BaSeS (Cc) | GLLB-SC (remark: doubtful) | hole conductivity effective mass (directional harmonic mean): 1.488 m0
carbon (C), two-dimensional structure | PW91 | vacuum work function: 4.26 eV
orthorhombic TiV2C3 (Immm, orthorhombic) | PBEsol | average nearest-neighbor distance around V (CN = 6): 2.079 Å
NiPd, (110)-oriented film, about 8 Å thick ({100} on the underlying cubic axes), with Cu for the outermost Ni | r2SCAN | D(E) averaged from about 0.2 eV below to about 0.2 eV above EF: 0.953 states/eV per atom | DOS spin polarization near EF: -63.60 % | maximum site-projected spin moment: 1.000 μ_B
cubic K2TaSbO6 (Fm-3m, cubic), nitrogen on the oxygen site (N_O), 1 in 24 | SevenNet-l3i5 (machine-learned potential) | energy of substitution: 4.76 eV
Sn2GeSi3N8 (Pm) | HSE06@PBE | computed max. energy gap near EF: 3.179 eV | computed E_LUMO − E_HOMO: 3.179 eV
monoclinic InGaScAlO6 (Cm, monoclinic) | PBE | computed bandgap energy: 2.52 eV
trigonal Ge2SiC(11-20) surface (P3m1, trigonal), 3.5 Å film | LDA | computed bandgap energy: 0.40 eV
rhombohedral Ga2SeS (R3m, rhombohedral), two-dimensional structure, 2 layers | PBE+D3(BJ) | nearest-neighbor distance averaged over all atoms: 2.419 Å | thickness d from the bottommost to the topmost atom: 12.60 Å | average layer spacing d_avg: 7.851 Å
BiSbSe2Te, neutral Bi-on-Te antisite (next to 4 Bi and 2 Sb) in a sheet, 20-atom cell | PBE0@PBE | computed E_LUMO − E_HOMO: 1.101 eV | total magnetization of the cell: 1 μ_B | maximum site-projected spin moment: 0.148 μ_B
GaAl5As3P3 (Pmm2) | LDA | volume: 21.1 Å^3/atom
trigonal ScInAl2N4 (P3m1, trigonal), neutral scandium vacancy (V_Sc), 32-atom cell | vdW-DF-C09 | total magnetization of the cell: 2.999 μ_B | maximum site-projected spin moment: 0.756 μ_B
NbW3S8 (Cm) | PBE+D3(BJ) | volume: 17.5 Å^3/atom
hexagonal SrAlGe (P-6m2, hexagonal), neutral strontium vacancy (V_Sr), 24-atom cell | PBEsol | D(E) averaged from about 0.4 eV below to about 0.4 eV above EF: 0.269 states/eV per atom
bct Sn (I4/mmm), Pb substituting for Sn, 3.12% Pb | r2SCAN | cell length a: 4.044 Å | c lattice constant: 3.347 Å | average distance from the impurity site to the 10 nearest atoms: 3.408 Å | ΔV/V (per-atom volumes): 0.911 %
orthorhombic Ta3Ge2Si4(001) surface (C222, orthorhombic), 20.0 Å film | LDA | D(E) averaged from about 0.2 eV below to about 0.2 eV above EF: 0.561 states/eV per atom
MoFe2B4 (Immm), (001) surface, 6.3 Å film | r2SCAN | magnetic moment per atom: 0.58 Bohr magnetons per atom
rock-salt scandium monocarbide(001) surface, 13.9 Å film | BLYP | vacuum work function: 3.77 eV
orthorhombic Na3P2NO6 (Imm2, orthorhombic) | PBEsol | volume: 14.7 Å^3/atom
hexagonal boron nitride (BN) (P-6m2, hexagonal), two-dimensional structure, 2 layers | HSE06 (remark: doubtful) | E_vac − E_VBM: 6.68 eV
triclinic PtAuSn3Ge5 (P1, triclinic) | SCAN (remark: doubtful: it includes the strain energy of another functional's geometry) | mixing energy relative to PtAuSn8 and PtAuGe8 in the C222 structure: 10.94 meV per atom
rhombohedral ScZnAlO4(11-20) surface (R3m, rhombohedral), 6.4 Å film | PBEsol | EA: 3.01 eV
orthorhombic PdPtSn8 (C222, orthorhombic) | PBEsol | density: 8.835 g cm⁻³ | nearest-neighbor distance averaged over all atoms: 2.783 Å | cell length a: 6.428 Å | b-axis length: 11.42 Å | c lattice constant: 6.407 Å | average nearest-neighbor distance around Pt (CN = 8): 2.792 Å
wurtzite aluminum phosphide | RPBE | volume: 21.3 Å^3/atom